First-principles data

Within SevenNet-0 (machine-learned potential), Cs4SnGeBr12 (R-3m) is found to have a formation energy of -1.34 eV per atom.